Calculated properties

| compound | case | theory | remark | log10 of the uptake rate ratio, surface-oxidized Cu versus SiO2, 150 °C | log10 of the uptake rate ratio, surface-oxidized Cu versus SiO2, 250 °C | log10 of the uptake rate ratio, surface-oxidized Cu versus SiO2, 350 °C |
|---|---|---|---|---|---|---|
| model Cu native oxide (Cu2O(100), [μ-OH] = 5.6 nm⁻²) vs. a-SiO2 ([OH] = 4.1 nm⁻²) | initial uptake of bis(cyclopentadienyl)ruthenium with no inhibitor, precursor at 10 Pa | transition-state theory on optB88-vdW//r²SCAN+rVV10 (no better than guessing on published processes) | r2SCAN+rVV10 missed its lab check on sticking probabilities; first steps on ideal surfaces, not a film's selectivity; one patch of a glass that a learned potential made; the slab has a lower form; this approach missed its lab check on selectivity; uptake on oxidised Cu is rough | 2.9 | 1.5 | 0.6 |